{"formula": "clean (0001) face of Al2O3 in the alpha phase", "case": "surface O atom (bonded to 5 Al; 2.2 Å below the adsorbate-free surface's top heavy atom; one of 2 alike) beside reacted AlEt3 (split into C2H5Al (on O) and 2 × C2H5 (on Al)), surface concentration Γ = 0.73 nm⁻²", "xc": "PBEsol ΔSCF on r2SCAN+rVV10 geometries", "remark": "its lab check passed, but had no case like this; other products may be lower", "O 1s core-electron binding energy (CEBE) from the adsorbate-free substrate's vacuum level on a scale anchored to one measured line [eV]": 535.84, "O 1s core-level shift with respect to the substrate line [eV]": 0.38}
{"formula": "aminated m-HfO2(001) with 3.8 bridging NH2/nm² and 3.8 bridging OH/nm²", "case": "surface O atom (bonded to H and 2 Hf, and to Hf of the adsorbate; donating an H bond to O; 0.9 Å below the adsorbate-free surface's top heavy atom) beside the adsorbed product of the step N-H* + Hf(NMe2)4 → N-Hf(NMe2)3* + HNMe2, surface concentration Γ = 0.95 nm⁻²", "xc": "HSE06 ΔSCF on r2SCAN+rVV10 geometries", "remark": "its lab check passed, but had no case like this; the surface is metastable, as it has a lower form; the product may have lower forms", "O 1s core-electron binding energy (CEBE) from the adsorbate-free substrate's vacuum level on a scale anchored to one measured line [eV]": 536.01, "O 1s core-level shift with respect to the substrate line [eV]": 1.31}
{"formula": "(101) face of alpha-cristobalite SiO2 carrying 4.9 hydroxyls per square nanometre as single silanols", "case": "surface O atom (bonded to H and Si, and to Hf of the adsorbate; level with the adsorbate-free surface's top heavy atom) beside the adsorbed product of the step O-Hf(C5H5)(NMe2)2* + H2O → O-Hf(NMe2)2(OH)* + CpH (earlier: HfCp(NMe2)3 binds at O-H and loses NMe2 as HNMe2), surface concentration Γ = 0.61 nm⁻²", "xc": "PBEsol ΔSCF on r2SCAN+rVV10 geometries", "remark": "its lab check passed, but had no case like this; the product may have lower forms", "O 1s core-electron binding energy (CEBE) from the adsorbate-free substrate's vacuum level on a scale anchored to one measured line [eV]": 539.24, "O 1s core-level shift with respect to the substrate line [eV]": 1.30}